Computed values

We ran r²SCAN on amorphous Sc2O3 with one added Mo atom (charge state +4, averaged over the lowest-energy site in each cell) (remark: this method missed its lab check; a learned potential made the glass) and found that its nearest-neighbour distance from Mo is 1.99 angstrom.